DFT results

- m-HfO2, S-Sr pair (S_O–Sr_Hf), charge +1, spin 1/2, on the O site with 3 Hf at a mean 2.08 Å, about C1 symmetry, nucleus: Hf with 6 O at 2.02 to 2.21 Å and 1 S at 2.49 Å, 2.49 Å from the atom with the most spin: PBEsol on HSE06 geometries (remark: this charge is never the stable one; the isotropic part lacks core polarization) Hf-177 isotropic HFCC -9.23 MHz, ¹⁷⁷Hf dipolar HFC A_dip (A∥ = A_iso + 2A_dip) -0.65 MHz